DFT results

| formula | space group | theory | remark | highest optical phonon frequency at Γ [cm-1] |
|---|---|---|---|---|
| ScCo6AsP3 | #187 | MACE-MPA-0 (machine-learned potential) | without LO-TO splitting | 394 |
| CuAu-I ordered InGaAs2 | P-4m2 | DFT-PBEsol | without LO-TO splitting | 237 |